Simulation summary

Within r2SCAN+rVV10, a surface N atom (bonded to H and Si, and to C of the adsorbate; 0.4 Å below the adsorbate-free surface's top heavy atom) beside reacted butanal (inserted into a surface Si-N bond) on a-Si3N4 surface at coverages of 4.3 nm⁻² for NH2 and 4.3 nm⁻² for NH (coverage 0.86 per nm²) (remark: one small patch, and a learned potential made the glass; the surface is metastable, as it has a lower form; other products may be lower) is found to have a N–H bond length of 1.01 Å, a N–Si bond length of 1.73 Å and a r(N_surf–C_ads) of 1.43 Å.